First-principles data

Crystal	Symmetry	Theory	Average DOS within approximately ±0.4 eV of the Fermi level [states/eV per atom]
LiAgCu4Ga2S8	Amm2	optPBE-vdW	0.631